Within LAK on r²SCAN geometries, an O atom (bonded to 3 In and 1 Zn at 2.02 to 2.28 Å) in In-Ga-Zn oxide (amorphous, 3:1:2 metal atomic ratio) (defect-free, melt-quenched sample 6) (remark: such values missed their lab check; a learned potential made the glass) is found to have a ¹⁷O NMR quadrupolar coupling parameter C_Q of -1.85 MHz.